Within PET-OMat-S (machine-learned potential), MnFePt6 intermetallic in P4/mmm, tetragonal (ε_biax = +2% in the (001) plane) is found to have a strain energy Es of 7.806 meV/atom and an avg. in-plane stress (+ = tension) of 4.121 GPa.
Within SevenNet-l3i5 (machine-learned potential), β-Y2Si2O7 in C2/m, monoclinic ([010], [100] shear strain component = +1.12%) is found to have a strain energy Es of 0.257 meV/atom and a σ_shear of 0.549 GPa.
GaBPAs in R3m, rhombohedral was studied in PET-MAD-S 1.6 (machine-learned potential), where its volume equals 16.8 A^3/atom.
B6O in R-3m (-1.6% uniaxial strain along [1-100]) was studied in r²SCAN+rVV10, where its strain energy Es equals 3.553 meV/atom and its uniaxial stress (tension positive) equals -9.454 GPa.
WMoSi2C4 in P3m1 (+1% biaxial strain in the (0001) plane) was studied in PBEsol, where its average DOS within approximately ±0.2 eV of the Fermi level equals 0.378 states/eV per atom, its strain energy Es equals 2.504 meV/atom and its avg. in-plane stress (+ = tension) equals 4.093 GPa.
Within PBE+U, the manganese vanadium chromium oxide Mn2VCr3O8 in C2/m, monoclinic is found to have a formation energy per atom of -2.35 eV atom⁻¹.
the barium titanium tin oxide Ba2TiSnO6 in P4/mmm, tetragonal (uniaxially strained by +1% along [001]) was studied in rigid-ion Morse (force field), where its strain energy Es equals 0.712 meV/atom and its uniaxial stress (tension positive) equals 1.685 GPa.
the cadmium zinc telluride CdZn2Te3 in C222_1, orthorhombic (ε_biax = +2.25% in the (100) plane) was studied in bond-order (force field), where its strain energy Es equals 5.306 meV/atom and its avg. in-plane stress (+ = tension) equals 1.262 GPa.